{"formula": "MnAl6", "sg": "Cmcm", "case": "Si substituting for Al (site 2 of 3), 2.78% Si", "xc": "mBEEF", "density of states within about 0.4 eV of the Fermi level [states/eV per atom]": 0.285}
{"formula": "Ta4Ga2N", "sg": "Pbam", "case": "neutral N vacancy, 28-atom cell", "xc": "GGA-PBEsol", "density of states within about 0.4 eV of the Fermi level [states/eV per atom]": 0.524}
{"formula": "Zr₃PtN", "sg": "Cmcm", "case": "neutral V(Zr) defect (15-fold site), 30-atom cell", "xc": "HSE03", "density of states within about 0.4 eV of the Fermi level [states/eV per atom]": 0.512}
{"formula": "Y₈SiAs₄S₃", "sg": "R3̄m", "case": "Bi(As) defect (site 1 of 2), 1 in 8", "xc": "HSE", "density of states within about 0.4 eV of the Fermi level [states/eV per atom]": 0.204}
{"formula": "Zr₆SiSb₂", "sg": "P31m", "case": "neutral Sb(Zr) defect (11-fold site), 27-atom cell", "xc": "HSE", "remark": "doubtful: the average over energy may be far from the value at the Fermi level itself, and can even change the other way", "density of states within about 0.4 eV of the Fermi level [states/eV per atom]": 0.379}
{"formula": "Ti2Pd2Ni2InAl", "sg": "P-4m2", "xc": "r2SCAN+rVV10", "density of states within about 0.4 eV of the Fermi level [states/eV per atom]": 0.721}
{"formula": "BaPdGeSi2", "sg": "I4mm", "xc": "r2SCAN+SOC", "density of states within about 0.4 eV of the Fermi level [states/eV per atom]": 0.332}
{"formula": "Nb₅Cu₄Si₄", "sg": "I4/m", "xc": "DFT-LDA", "density of states within about 0.4 eV of the Fermi level [states/eV per atom]": 0.344}
{"formula": "CaF2-type nickel disilicide", "xc": "r²SCAN", "density of states within about 0.4 eV of the Fermi level [states/eV per atom]": 0.284}
{"formula": "NiCo2Te4", "sg": "I41/amd", "case": "neutral Co-on-Ni antisite, 28-atom cell", "xc": "rMS-RPBEl", "density of states within about 0.4 eV of the Fermi level [states/eV per atom]": 0.496}
{"formula": "Hf2Ta3Mo3C8", "sg": "P1", "xc": "r²SCAN", "density of states within about 0.4 eV of the Fermi level [states/eV per atom]": 0.285}
{"formula": "Hf2ZrTaS8", "sg": "C2/m", "case": "neutral Zr-on-Hf antisite, 36-atom cell", "xc": "SOGGA", "density of states within about 0.4 eV of the Fermi level [states/eV per atom]": 0.302}
{"formula": "GdAuCu₄", "sg": "F4̄3m", "case": "Zn(Cu) defect, 1 in 16", "xc": "HISS", "density of states within about 0.4 eV of the Fermi level [states/eV per atom]": 0.335, "spin polarisation near the Fermi level [%]": -10.91, "net spin moment of the cell [μB]": 28.6, "largest spin moment on one atom [μB]": 7.085}
{"formula": "Ti₆VSb₂", "sg": "P6̄2m", "xc": "HSE", "density of states within about 0.4 eV of the Fermi level [states/eV per atom]": 0.695}
{"formula": "Co4SiGe3", "sg": "Cm", "xc": "r²SCAN", "density of states within about 0.4 eV of the Fermi level [states/eV per atom]": 0.613, "energy of mixing from CoGe and CoSi in the C2/m structure [meV/atom]": 20.81}
{"formula": "PtPd2In", "sg": "P4/mmm", "xc": "rSCAN", "density of states within about 0.4 eV of the Fermi level [states/eV per atom]": 0.726}
{"formula": "2H-niobium diselenide", "case": "Ga(Nb) defect, 1 in 8", "xc": "rVV10", "density of states within about 0.4 eV of the Fermi level [states/eV per atom]": 0.536}
{"formula": "tetragonal SrCuO₂", "case": "Al(Cu) defect, 25% Al", "xc": "HISS", "remark": "doubtful: the average over energy may be far from the value at the Fermi level itself, and can even change the other way", "density of states within about 0.4 eV of the Fermi level [states/eV per atom]": 0.002}
{"formula": "AgInSe₂ (silver indium diselenide)", "sg": "R3̄m", "case": "Bi(Se) defect, 7.14% Bi", "xc": "HSE", "density of states within about 0.4 eV of the Fermi level [states/eV per atom]": 0.263}
{"formula": "La₂CoPdC", "sg": "P4/mmm", "case": "Ag(Pd) defect, 1 in 6", "xc": "HSE", "density of states within about 0.4 eV of the Fermi level [states/eV per atom]": 0.414}
{"formula": "φ-AgIn₂", "case": "Co(In) defect, 1 in 16", "xc": "HSE", "density of states within about 0.4 eV of the Fermi level [states/eV per atom]": 0.366}
{"formula": "PtAuBi₆", "sg": "C2/m", "xc": "optB88-vdW", "density of states within about 0.4 eV of the Fermi level [states/eV per atom]": 0.485}
{"formula": "V2Se", "sg": "P4/nmm", "xc": "r2SCAN+rVV10", "density of states within about 0.4 eV of the Fermi level [states/eV per atom]": 0.747}
{"formula": "In₇As₅Sb₂", "sg": "C2/m", "case": "Se(Sb) defect, 1 in 4", "xc": "r²SCAN", "density of states within about 0.4 eV of the Fermi level [states/eV per atom]": 0.442}